Calculations on Ga$_2$Ni (I4/mmm) with r²SCAN yield an E$_f$ of -0.3 eV/atom.
Calculations on the neutral Se vacancy in AlCdAsSe (R3m) with LDA yield a total magnetic moment change ΔM upon vacancy formation of 0.00 Bohr magnetons.